At the HSE06 level, an O-vacancy defect near the HfO2(100) (orthorhombic)/SiO2 (amorphous) interface (depth 3.0 Å in o-HfO2 (from interface 1), 4-fold Hf-coordinated site) (remark: one site in one model; a metastable level; this method missed its lab check) shows an ε(0/-1) − E_VBM (orthorhombic HfO2) of 5.46 eV, an E_CBM(orthorhombic HfO2) − ε(0/-1) of 0.58 eV, a thermodynamic transition level ε(0/-1) relative to the valence band maximum of amorphous SiO2 of 6.03 eV, a trap level (0/-1) below E_C of a-SiO2 of 1.44 eV, an ε(-1/-2) − E_VBM (orthorhombic HfO2) of 5.29 eV and an E_CBM(orthorhombic HfO2) − ε(-1/-2) of 0.74 eV.